First-principles data

Within r2SCAN, I6 K2 Ru1 (Fm3̄m) is found to have a largest spin moment on one atom of 1.357 μB.